(10-11) Zr<sub>2</sub>ZnAl<sub>3</sub> surface [No. 166] / RPBE (remark: on the Zr side of (10−11), with the saddle 1.43 eV below the gas) / RPBE activation energy for CO<sub>2</sub> dissociation from the gas phase: 0.00 eV
(100) AlMo<sub>4</sub>Se<sub>8</sub> surface [No. 216] / RPBE (remark: on (100), next to Mo) / RPBE activation energy for CO<sub>2</sub> dissociation from the gas phase: 2.048 eV / dissociative chemisorption energy of CO<sub>2</sub> with fragments on neighbouring sites at the RPBE level: 0.35 eV / RPBE energy of the CO<sub>2</sub> dissociation transition state relative to the gas-phase molecule and clean surface: 2.05 eV
(100) Pd<sub>21</sub>Ge<sub>8</sub> surface [No. 88] / RPBE (remark: on the PdGe side of (100), C next to Pd, O to Ge and Pd) / RPBE activation energy for CO<sub>2</sub> dissociation from the gas phase: 1.672 eV / dissociative chemisorption energy of CO<sub>2</sub> with fragments on neighbouring sites at the RPBE level: 0.97 eV / RPBE energy of the CO<sub>2</sub> dissociation transition state relative to the gas-phase molecule and clean surface: 1.67 eV
(100) CuGeAsTe surface [No. 31] / RPBE (remark: on (100), C next to Ge, O to As) / RPBE activation energy for CO<sub>2</sub> dissociation from the gas phase: 2.02 eV / RPBE energy of the CO<sub>2</sub> dissociation transition state relative to the gas-phase molecule and clean surface: 2.02 eV / dissociative chemisorption energy of CO<sub>2</sub> with fragments on neighbouring sites at the RPBE level: 2.01 eV
(101) Cu<sub>2</sub>SeCl surface [No. 122] / RPBE (remark: on the Cu side of (101), C next to Cu, O to Cu and Se) / RPBE activation energy for CO<sub>2</sub> dissociation from the gas phase: 2.981 eV / dissociative chemisorption energy of CO<sub>2</sub> with fragments on neighbouring sites at the RPBE level: 2.78 eV / RPBE energy of the CO<sub>2</sub> dissociation transition state relative to the gas-phase molecule and clean surface: 2.98 eV
Co5Ni4 [I4/mmm], (301) surface / RPBE (remark: on (301), C next to Ni, O to Co) / RPBE activation energy for CO<sub>2</sub> dissociation from the gas phase: 0.775 eV / RPBE energy of the CO<sub>2</sub> dissociation transition state relative to the gas-phase molecule and clean surface: 0.77 eV
(110) ordered InSb<sub>0.5</sub>P<sub>0.5</sub> surface [No. 122] / RPBE (remark: on (110), C nearest to In, O to P) / RPBE activation energy for CO<sub>2</sub> dissociation from the gas phase: 1.885 eV / dissociative chemisorption energy of CO<sub>2</sub> with fragments on neighbouring sites at the RPBE level: 1.28 eV
cobalt (Co) [No. 225], (111) surface / RPBE (remark: on (111)) / RPBE activation energy for CO<sub>2</sub> dissociation from the gas phase: 0.931 eV / RPBE energy of the CO<sub>2</sub> dissociation transition state relative to the gas-phase molecule and clean surface: 0.93 eV / dissociative chemisorption energy of CO<sub>2</sub> with fragments on neighbouring sites at the RPBE level: -0.06 eV